{"formula": "ordered InSe0.5S0.5", "sg": "P-6m2", "xc": "r2SCAN+rVV10", "magnetization M [μ_B/atom]": 0.00}